Calculated properties

* CrRh in P4/mmm: DFT-HSE06 (remark: doubtful: it includes the strain energy of another functional's geometry) enthalpy of formation 0.52 eV atom⁻¹
* Ta2SnO6 (110) in #12, t_film = 10.6 Å: DFT-HSE06 (remark: doubtful: the cells may differ in a second way, such as a distortion that only some of them made, so their differences needn't come from the stated change) computed band gap Eg 3.82 eV
* V4O3F5 in Imm2, Ti substituting for V (next to 3 F and 3 O), 1 in 12: DFT-HSE06 net magnetic moment of the simulation cell (spin only) 26 μB
* skippenite (Bi2Se2Te) in #166: HSE06+D3 length of lattice vector a 4.215 Å, c-axis lattice parameter 30.09 Å; vs observed: a = 4.218, c = 29.24 Å (tetradymite type)
* Ti2C in Pnma, (100) surface, 9.9 Å film: r2SCAN+D3(BJ)-ATM work function φ 2.56 eV
* CaNbRh2 in #123: DFT-r2SCAN DOS within ~0.2 eV of EF 0.731 states/eV per atom, ⟨vF⟩ 2.917 10⁵ m/s
* SnTe2 in R-3m, sheet, 1 layer: DFT (LDA) computed band gap Eg 0.00 eV
* LaCu2Sb2 in #67, P_Sb (5-fold site), 1/12 substitution: DFT-HSE06 DOS within ~0.4 eV of EF 0.223 states/eV per atom
* MgAl2O4 in Cmcm, P substituting for Mg, 1 in 10: DFT-r2SCAN net magnetic moment of the simulation cell (spin only) 1 μB, highest spin magnetic moment among all atomic sites 0.272 μB
* Ta2MoS5Se, nanosheet: rev-vdW-DF2 (remark: doubtful) work function φ 5.99 eV
* Na4BaAs2 in #166, Ba_Na (q = 0) (11-fold site), supercell size: 28 atoms, reference: pure elements: MACE-MPA-0 (machine-learned potential) energy of formation -0.51 eV
* InAlN2 in Cm: DFT-HSE06 computed largest energy gap near the Fermi level 2.501 eV, computed HOMO-LUMO gap 2.501 eV; vs observed: Al0.5In0.5N (alloy, wurtzite, P63mc): optical gap 2.56 eV (film, sputtered on sapphire, degenerate n-type 10^20-10^21 cm-3, Burstein-Moss shifted)
* Pb6STe5 in #2, Cu_i (q = 0), supercell size: 24 atoms: DFT-r2SCAN displacement d_max of the most displaced host atom 0.244 Å
* B1 YS: r2SCAN+SOC (remark: doubtful: it includes the strain energy of another functional's geometry) enthalpy of formation -2.31 eV atom⁻¹
* TlCuS in P4/nmm, sheet, 1 layer: DFT (LDA) energy of cleavage 0.34 J m⁻²
* La2YSc (11-20) in #160, t_film = 5.3 Å: DFT-HSE06 work function φ 2.91 eV
* YRuPdSi2 in #119, Zn_Si, 1/10 substitution: DFT-r2SCAN length of lattice vector a 4.075 Å, c-axis lattice parameter 10.03 Å, ⟨dNN⟩ (dopant site, 5-fold coordination) 2.501 Å, lattice volume change on a per-atom basis 0.791 %
* La12Y3Sc in #123, Vac_La (q = 0) (site 3 of 5), supercell size: 32 atoms: vdW-DF-cx DOS within ~0.4 eV of EF 1.517 states/eV per atom
* FrCdP in #129: DFT-PBEsol arithmetic mean of the Voigt and Reuss shear moduli 15.29 GPa, E_Hill 36.42 GPa, elastic stiffness constant C11 60.59 GPa, elastic stiffness constant C12 10.61 GPa, elastic stiffness constant C13 11.68 GPa
* Mg2Pd9Au in P4/mmm: DFT-PBEsol DOS within ~0.4 eV of EF 0.861 states/eV per atom
* La2Pd4Ga3Si in C222, neutral Pd vacancy (site 3 of 3), 30-atom cell, from the pure elements: DFT-HSE06 (remark: doubtful: it includes the strain energy of another functional's geometry) energy of formation 2.24 eV
* Sc5SiS5 in C2/m: DFT-r2SCAN enthalpy of formation -1.98 eV atom⁻¹
* orthorhombic SrSnO3 in Pnma, Ba substituting for Sr, 1 in 8: vdW-DF3-opt1 (remark: doubtful: it includes the strain energy of another functional's geometry) substitutional energy 0.41 eV
* AuCl in I41/amd, I substituting for Cl, 25% I: rSCAN computed largest energy gap near the Fermi level 2.548 eV, computed HOMO-LUMO gap 2.548 eV
* HfNH (110) in #216, t_film = 7.0 Å: DFT-r2SCAN valence band maximum below the vacuum level 4.60 eV
* VMnAl2 in #216: DFT-r2SCAN mean atomic volume 12.7 Å3/atom
* SrCaHgP2 in #36: MACE-MPA-0 (machine-learned potential) lowest optical-branch frequency at the BZ center (negative for an imaginary mode) 46.31 1/cm
* NaCP in Pmmn: PET-OMat-S (machine-learned potential) mean atomic volume 24.4 Å3/atom
* Sc3Cu2Al in #123: DFT-PBEsol bulk elastic modulus 92 GPa
* V7Sn in #139: DFT-PBEsol lowest optical-branch frequency at the BZ center (negative for an imaginary mode) 112.8 1/cm
* Rb2LiLuCl6 in Fm-3m: DFT-HSE06 computed largest energy gap near the Fermi level 6.765 eV, computed HOMO-LUMO gap 6.765 eV
* Au2Al (010) in #36, t_film = 8.9 Å: DFT-HSE06 work function φ 4.65 eV